Computed values

monoclinic TaZr7C4N4 in Pm, No. 6 | BEEF-vdW | energy of formation: -1.14 eV/atom